Computed values

According to r²SCAN+rVV10//rev-vdW-DF2, Al/Ru-terminated RuAl(110) with adsorbed CHCOH (remark: the same calculation in rev-vdW-DF2 missed its lab check on binding energies; the slab's lower magnetic state isn't used) has a harmonic free energy of adsorption at 10 Pa (200 °C) of -2.35 eV, a harmonic free energy of adsorption at 10 Pa (300 °C) of -2.07 eV and a harmonic free energy of adsorption at 10 Pa (400 °C) of -1.79 eV.
At the optB88-vdW//rev-vdW-DF2 level, ZrCp2Cl2 adsorbed on Si-terminated ZrSi2(021) (axes c < a < b) (remark: the same calculation in rev-vdW-DF2 missed its lab check on binding energies) shows a harmonic free energy of adsorption at 10 Pa (200 °C) of 0.22 eV, a harmonic free energy of adsorption at 10 Pa (300 °C) of 0.50 eV and a harmonic free energy of adsorption at 10 Pa (400 °C) of 0.78 eV.
According to optB88-vdW//rev-vdW-DF2, AlH2(Me-amd) adsorbed on Al/Sc-terminated Al3Sc(111) (Me-amd: N,N'-dimethylacetamidinate) (remark: the same calculation in rev-vdW-DF2 missed its lab check on binding energies; some starts fell apart, so it may be short-lived) has a harmonic free energy of adsorption at 10 Pa (200 °C) of 0.10 eV.
According to optB88-vdW//rev-vdW-DF2, CHCOH adsorbed on the Ir(100) surface (remark: the same calculation in rev-vdW-DF2 missed its lab check on binding energies) has a harmonic free energy of adsorption at 10 Pa (200 °C) of -2.83 eV, a harmonic free energy of adsorption at 10 Pa (300 °C) of -2.55 eV and a harmonic free energy of adsorption at 10 Pa (400 °C) of -2.26 eV.
According to r²SCAN+rVV10//rev-vdW-DF2, Al(C2H5)Cl2 adsorbed on Al-terminated NiAl(100) (remark: the same calculation in rev-vdW-DF2 missed its lab check on binding energies) has a harmonic free energy of adsorption at 10 Pa (200 °C) of -1.43 eV, a harmonic free energy of adsorption at 10 Pa (300 °C) of -1.16 eV and a harmonic free energy of adsorption at 10 Pa (400 °C) of -0.90 eV.
At the rev-vdW-DF2 level, Ti(CH3)2Cp2 adsorbed on Si/Ti-terminated C54-TiSi2(131) (axes a < b < c) (remark: this method missed its lab check on binding energies) shows a harmonic free energy of adsorption at 10 Pa (200 °C) of -0.48 eV, a harmonic free energy of adsorption at 10 Pa (300 °C) of -0.20 eV and a harmonic free energy of adsorption at 10 Pa (400 °C) of 0.08 eV.
According to r²SCAN+rVV10//rev-vdW-DF2, adsorbed CH₃N(CH₃)CH₂C(CH₃)O on the Al/Cu-terminated (001) facet of the η2 phase of CuAl (lattice parameters a > c > b) (remark: the same calculation in rev-vdW-DF2 missed its lab check on binding energies) has a harmonic free energy of adsorption at 10 Pa (200 °C) of -1.31 eV, a harmonic free energy of adsorption at 10 Pa (300 °C) of -0.98 eV and a harmonic free energy of adsorption at 10 Pa (400 °C) of -0.66 eV.
At the RPBE//rev-vdW-DF2 level, MoO₂Br₂ on (110)-oriented tetragonal MoSi₂ with a mixed Mo/Si terminating layer (remark: the same calculation in rev-vdW-DF2 missed its lab check on binding energies) shows a harmonic free energy of adsorption at 10 Pa (200 °C) of -0.68 eV, a harmonic free energy of adsorption at 10 Pa (300 °C) of -0.38 eV and a harmonic free energy of adsorption at 10 Pa (400 °C) of -0.09 eV.